1. Al-site Co at the [001] symmetric tilt Σ5 (210) boundary in the L1₂ intermetallic Al3Sc, substituting for Al 1.3 Å from the boundary plane, one solute atom per 1.12 nm²: r²SCAN (remark: not checked against measurements) segregation energy E_seg (zero: solute substituting in bulk Al3Sc, negative: bound) -0.46 eV